First-principles data

When Nd5O4(TeO3)2Cl3 in C2/m is calculated with r2SCAN+rVV10 (remark: 4f levels left out), the calculated VBM–CBM gap is 3.7 eV.
When AgSbTeO6 in P-31c is calculated with r2SCAN, the calculated VBM–CBM gap is 0.7 eV.
When Mg2Hg intermetallic in Pnma is calculated with r2SCAN+rVV10, the calculated VBM–CBM gap is 0.0 eV. When Mg2Hg (phase not stated) is measured, the band gap is 0 eV (a metal, no gap).
We ran DD-RSH-CAM with spin-orbit coupling on magnesium palladium fluoride (MgPdF6) in R-3 and found that its calculated VBM–CBM gap is 7.8 eV.
We ran HSE06 on copper zinc aluminum sulfide (CuZn2AlS4) in I-42m and found that its calculated VBM–CBM gap is 3.1 eV.
When reedmergnerite (NaSi3BO8) is calculated with HSE06, the calculated VBM–CBM gap is 7.2 eV.
When Ag2HgSiTe2Se2 in C2 is calculated with HSE06, the calculated VBM–CBM gap is 1.0 eV.
We ran HSE06 on ilmenite-type CuVO3 in R-3 and found that its calculated VBM–CBM gap is 1.4 eV.